Computed values

HfZrO4 [Pc], complex formed by substitutional F on the O site and substitutional N on the O site, polar orthorhombic phase, Hf and Zr in alternate (001) planes, charge -1, spin 1/2, on the O site with 1 Hf and 2 Zr at a mean 2.11 Å and the O site with 2 Hf and 2 Zr at a mean 2.19 Å, about C1 symmetry, nucleus: Zr with 6 O at 2.11 to 2.41 Å and 1 F at 2.17 Å, with the most spin
functional: HSE06
remark: hardly checked against measurements for such a metal; the orbital term is left out, and may be large; the isotropic part lacks core polarization
axial ⁹¹Zr hyperfine coupling b (A∥ = a + 2b): -13.0 MHz

m-ZrO2, substitutional S on the O site, charge +3, spin 1/2, on the O site with 3 Zr at a mean 2.09 Å, about C1 symmetry, nucleus: Zr with 6 O at 2.03 to 2.30 Å and 1 S at 2.98 Å, 2.98 Å from the atom with the most spin
functional: PBEsol on HSE06 geometries
remark: this charge is never the stable one; the isotropic part lacks core polarization
axial ⁹¹Zr hyperfine coupling b (A∥ = a + 2b): -3.73 MHz